Calculated properties

formula	case	functional	isotope shift of the harmonic wavenumber (D in place of the defect's H) [cm-1]	harmonic H/D wavenumber ratio (D in place of the defect's H)	isotope shift of the harmonic wavenumber (¹⁵N in place of ¹⁴N at the defect's N) [cm-1]
alpha-quartz germania	H-N pair (Hᵢ–N_{O}), charge 0, C1 symmetry, local vibrational mode: the highest of 3, mainly a stretch of N-H	r²SCAN	-920.9	1.369	-7.4